r2SCAN ΔSCF on r2SCAN+rVV10 geometries run on Y2O3(111) (bixbyite, clean surface), surface Y atom (bonded to 5 O, and to 2 O of the adsorbate; 1.1 Å below the adsorbate-free surface's top heavy atom) beside reacted hexafluoroacetylacetone (enol) (split into C5HF6O2 (on Y) and H (on O)), surface coverage 0.52 nm⁻² (remark: its lab check passed, but had no case like this; other products may be lower; less sure for a transition metal in a compound) finished: core-level Y 3d5/2 binding-energy shift (relative to the substrate's own line) = 0.32 eV, initial-state part of the Y 3d5/2 shift (relative to the substrate's own line) = 0.23 eV, final-state (screening) part of the Y 3d5/2 shift (relative to the substrate's own line) = 0.09 eV
optB88-vdW//rev-vdW-DF2 run on Al(dmap)(CH3)2 adsorbed on Al/Cu-terminated η2-CuAl(001) (axes b < c < a), dmap: 1-dimethylamino-2-propoxide (remark: the same calculation in rev-vdW-DF2 missed its lab check) finished: adsorption energy (negative if bound) = -1.99 eV, formation energy (against Al(s), CH4(g), H2O(g), NH3(g) and H2(g)) = 1.92 eV